DFT results

ScO2 (scandium dioxide) (space group C2/m, No. 12), O-site P (next to 4 Sc), 1 in 16 / MACE-MPA-0+D3(BJ) (machine-learned potential) / substitution energy: 4.47 eV
InAl4P2As3 (space group I-4m2, No. 119), In-site Zn, 1 in 5 / SevenNet-0 (machine-learned potential) / substitution energy: -0.22 eV
Ni6AgS8 (space group R-3, No. 148), S-site Br (next to 1 Ag and 3 Ni), 1 in 16 / HSE06 (remark: doubtful: it includes the strain energy of another functional's geometry) / substitution energy: 0.03 eV
Ca2ZnNAs (space group P4/mmm, No. 123), As-site Si, 1 in 6 / r2SCAN / substitution energy: 2.25 eV
Pb8STe7 (space group P-1, No. 2), Pb-site In (site 2 of 4), 1 in 16 / r2SCAN+rVV10 / substitution energy: 0.49 eV
Ca3Cu2Al7 (space group C2/m, No. 12), Cu-site Pd, 1 in 6 / HSE06 / substitution energy: -1.58 eV
Ru2NiCu (space group P4/mmm, No. 123), Cu-site Mn, 1 in 9 / MS-B86bl (remark: doubtful: it includes the strain energy of another functional's geometry) / substitution energy: -0.88 eV
zircon (ZrSiO4), O-site H, 1 in 24 / HSE06 / substitution energy: 6.64 eV
LN-type zinc metatitanate, Zn-site In, 1 in 8 / r2SCAN / substitution energy: 1.23 eV
NbS (niobium monosulfide) (space group P-3m1, No. 164), Nb-site Ti, 1 in 18 / SG4 / substitution energy: -1.02 eV
Sr3AsClBr2 (space group P4/mmm, No. 123), Br-site I, 1 in 8 / r2SCAN / substitution energy: 0.81 eV
ZrMoN2 (space group R-3, No. 148), Zr-site Hf (site 2 of 2), 1 in 12 / r2SCAN+SOC / substitution energy: -0.06 eV
UIr3B2 (space group P6/mmm), Fe substituting for Ir, 1 in 18 / PET-OMat-S (machine-learned potential) / substitution energy: 0.27 eV
Au13Cu3 (space group Amm2, No. 38), Au-site Hg (site 4 of 7), 1 in 26 / r2SCAN+SOC (remark: doubtful: it includes the strain energy of another functional's geometry) / substitution energy: 0.12 eV
CV2 (space group P-3m1), Cl substituting for C, 1 in 9 / r2SCAN (remark: doubtful) / substitution energy: 3.00 eV
Ag3Cu2Al2 (space group R3m, No. 160), Cu-site Ni (next to 6 Ag and 6 Cu), 1 in 8 / r2SCAN / substitution energy: 0.41 eV
ZrI2Cl (space group Amm2, No. 38), I-site Br (site 2 of 3), 1 in 16 / HSE06+D3(BJ) / substitution energy: -0.33 eV
MgSnF6 (space group R-3), Si substituting for Sn, 1 in 4 / r2SCAN / substitution energy: -3.11 eV
CaRhAl5 (space group P4/mmm, No. 123), Ca-site Na, 1 in 4 / WC (remark: doubtful: it includes the strain energy of another functional's geometry) / substitution energy: 1.70 eV
Cu5In (space group P-62m, No. 189), In-site Sn, 1 in 6 / PET-OMAD-S (machine-learned potential) / substitution energy: -0.11 eV
Sc6Ru5Sn (space group C2/m), W substituting for Sc (9-fold site), 1 in 12 / PBEsol / substitution energy: 1.24 eV
AmSb (americium antimonide) (space group R-3m, No. 166), Am-site Zr, 1 in 14 / PBEsol / substitution energy: -0.04 eV
Ba5Sb4 (space group P21/c), Bi substituting for Sb (7-fold site), 1 in 16 / PBEsol / substitution energy: 0.28 eV
Ga8PAs5Sb2 (space group Pmm2), Ge substituting for As (site 2 of 3), 1 in 10 / MS2 (remark: doubtful: it includes the strain energy of another functional's geometry) / substitution energy: 1.16 eV
In6NP4As (space group P3m1, No. 156), In-site Sn (site 2 of 6), 1 in 18 / r2SCAN (remark: doubtful) / substitution energy: 0.91 eV
YbNiSb (space group F-43m, No. 216), Ni-site Co, 1 in 8 / optB88-vdW (remark: doubtful: it includes the strain energy of another functional's geometry) / substitution energy: 0.80 eV
Co3Si (space group P63/mmc), Ir substituting for Si, 1 in 6 / r2SCAN+SOC / substitution energy: 1.71 eV
Ca3MnN3 (space group Cmcm, No. 63), N-site O (5-fold site), 1 in 12 / r2SCAN+rVV10 / substitution energy: -3.02 eV
Zr2PdGe2 (space group C2/m, No. 12), Ge-site Sn (next to 1 Ge, 3 Pd and 5 Zr), 1 in 12 / PBEsol / substitution energy: 0.96 eV
Ba3FeN3 (space group P63/m, No. 176), N-site Cl, 1 in 12 / PBEsol / substitution energy: -0.73 eV
TaAl (space group I41/amd, No. 141), Al-site Ge, 1 in 18 / HSE06 / substitution energy: 0.18 eV
BaAg2SiSe2Te2 (space group C2, No. 5), Se-site Cl, 1 in 8 / r2SCAN+SOC (remark: doubtful: it includes the strain energy of another functional's geometry) / substitution energy: 0.59 eV